First-principles data

gaseous AcOnBu, name: butyl acetate by G0W0@ωB97X-D3(BJ)//ωB97X-D3(BJ) (remark: not checked against measurements) -> binding energy of occupied level 18 counted down from the HOMO, degenerate levels counted once 21.3 eV, binding energy of occupied level 19 counted down from the HOMO, degenerate levels counted once 23.5 eV, binding energy of occupied level 20 counted down from the HOMO, degenerate levels counted once 24.5 eV, binding energy of occupied level 21 counted down from the HOMO, degenerate levels counted once 25.7 eV, binding energy of occupied level 22 counted down from the HOMO, degenerate levels counted once 31.2 eV, binding energy of occupied level 23 counted down from the HOMO, degenerate levels counted once 33.7 eV